{"formula": "Ho5Al4", "sg": "P63/mcm", "xc": "the free ion's multiplets", "μ_eff (free f ion, 300 K) [μB]": 10.5}